Calculated properties

1. wurtzite Al0.67Sc0.33N with Si on 18.8% of the cation sites and compensating vacancies on 6.25% of the cation sites, stress-free, one quasi-random Al20Sc16Si9N48 cell: r2SCAN+rVV10 (remark: not checked against measurements) cell parameter a 3.262 Å, cell parameter c 4.877 Å
2. LuPdAl in P-62m: r2SCAN unit-cell edge length a 7.094 Å, cell parameter along the c axis 3.904 Å
3. zinc blende AlN with Ca on 12.5% of the cation sites and Hf on 12.5% of the cation sites, stress-free, one quasi-random Al36Ca6Hf6N48 cell: r2SCAN+rVV10 (remark: not checked against measurements) cell parameter a 4.540 Å
4. wurtzite AlN with La on 16.7% of the cation sites, with the dopants confined to every second basal plane, stress-free, Al40La8N48 cell: r2SCAN+rVV10 (remark: not checked against measurements) cell parameter a 3.242 Å, cell parameter c 5.227 Å
5. Cr-doped wurtzite AlN with Cr on 41.7% of cation sites, fully relaxed Al28Cr20N48 supercell, one special quasi-random structure: PBEsol (remark: not checked against measurements; an electronic state is unsure) cell parameter a 3.139 Å, cell parameter c 4.967 Å
6. (Ga, Y)-codoped w-AlN with Ga on 12.5% and Y on 12.5% of cation sites, fully relaxed Al36Ga6Y6N48 supercell, one special quasi-random structure: HSE06 (remark: not checked against measurements) cell parameter a 3.203 Å, cell parameter c 5.083 Å
7. planar-constrained hexagonal h-GaN with 4.17% of the cations replaced by Zn and 2.08% by Nb, fully relaxed Ga45Zn2NbN48 supercell, one special quasi-random structure: PBEsol (remark: not checked against measurements) cell parameter a 3.313 Å, cell parameter c 4.738 Å
8. cation–anion codoped Pca2₁ HfO2 (Sc on 6.25% of cation sites, F on 3.12% of anion sites), fully relaxed Hf30Sc2O62F2 supercell, one special quasi-random structure: r2SCAN+rVV10 (remark: not checked against measurements) cell parameter a 5.229 Å, unit-cell dimension along the b axis 5.018 Å, cell parameter c 5.049 Å
9. Ca2Cu in Pnma, axes b < a < c: r2SCAN (remark: without dispersion, so weakly bound layers or chains may lie too far apart) unit-cell edge length a 6.083 Å, length of lattice vector b 4.144 Å, cell parameter along the c axis 14.542 Å
10. TiO2 (anatase, 8 f.u.) with Ti partially replaced by 2 Sc and 2 Sb, lowest-energy config. found, stress σ = 0, s.g. P2221, ideal anatase axes a ≤ b: PBEsol (remark: not checked against measurements) lattice parameter along the a axis 3.846 Å, length of lattice vector b 3.846 Å, unit-cell edge length c 9.995 Å, Vf.u. 36.96 Å^3, max(abs(α − 90°), abs(β − 90°), abs(γ − 90°)) 0.1 °
11. Mg/Si co-doped rocksalt GaN with 4.17% Mg and 4.17% Si on the cation sites, fully relaxed Ga44Mg2Si2N48 supercell, one special quasi-random structure: PBEsol (remark: not checked against measurements) cell parameter a 4.213 Å
12. polar Pca2₁ phase of Hf0.5Zr0.5O2 with 3.12 cat.% Ca and compensating vacancies on 1.56% of O sites, (111) film, -3% epitaxial strain, one Zr16Hf15CaO63 SQS supercell: r2SCAN+rVV10 (remark: not checked against measurements) cell parameter a 5.185 Å, unit-cell dimension along the b axis 4.999 Å, cell parameter c 5.040 Å
13. Ruddlesden-Popper Sr4Ti3O10, (001) film at -1% biaxial strain, space group Cmce, the ideal Ruddlesden-Popper cell's axes a ≤ b: r2SCAN+rVV10 (remark: not checked against measurements) lattice parameter along the a axis 3.854 Å, length of lattice vector b 3.854 Å, unit-cell edge length c 28.283 Å, Vf.u. 210.09 Å^3, average M–X–M angle between connected octahedra 175.9 °
14. wurtzite GaN with Gd on 16.7% of the cation sites, (0001) film at -3% biaxial strain, one quasi-random Ga40Gd8N48 cell: r2SCAN+rVV10 (remark: not checked against measurements) cell parameter a 3.191 Å, cell parameter c 5.390 Å
15. rutile-phase TiO2 containing 1 Gd and 1 Ta in place of Ti atoms per 8 formula units, minimum-energy configuration among those examined, no residual stress, sp. gr. Cm, rutile parent-cell axes (a ≤ b): PBEsol (remark: not checked against measurements; its symmetry isn't settled) lattice parameter along the a axis 4.723 Å, length of lattice vector b 4.723 Å, unit-cell edge length c 3.035 Å, Vf.u. 33.82 Å^3, max(abs(α − 90°), abs(β − 90°), abs(γ − 90°)) 2.6 °
16. TiO2 (anatase, 8 f.u.) with Ti partially replaced by 2 In and 2 Sb, lowest-energy config. found, stress σ = 0, s.g. P2221, ideal anatase axes a ≤ b: r2SCAN+rVV10 (remark: not checked against measurements) lattice parameter along the a axis 3.868 Å, length of lattice vector b 3.868 Å, unit-cell edge length c 10.062 Å, Vf.u. 37.63 Å^3, max(abs(α − 90°), abs(β − 90°), abs(γ − 90°)) 0.1 °